Simulation summary

r2SCAN gives a Ga atom (bonded to 4 O; 3.56 Å from the defect) at an O vacancy holding two H (charge +2; as one H on metal and a hydroxyl; the missing O was bonded to 2 Ga and 1 Zn; nearest metals Ga at 1.9 Å, Ga at 1.9 Å, Ga at 3.5 Å, Zn at 3.8 Å and Ga at 3.8 Å) in amorphous oxide of Ga and Zn in the atomic ratio 1:1 (remark: not checked against measurements; a learned potential made the glass; includes a lasting rearrangement of the glass; without the cell's charged background, about 0.2 eV higher per unit of positive charge; with the core hole its sign may differ) a Ga 1s binding energy shift in the initial-state approximation, relative to the Ga mean in the pristine film of 0.20 eV and an initial-state gallium 1s core-electron binding energy minus that of the same atom without the defect of 0.08 eV.